Computed values

1. orthorhombic V<sub>5</sub>Ga<sub>3</sub> in #69: HISS DOS near E<sub>F</sub> (about ±0.4 eV) 0.393 states/eV per atom